First-principles data

BaSrAl4O8 (P1); hybrid DFT (HSE06) (remark: doubtful: the cell and its end members may not have kept one structure); energy of mixing from SrAl2O4 and BaAl2O4 in the C2 structure: 4.450 meV/atom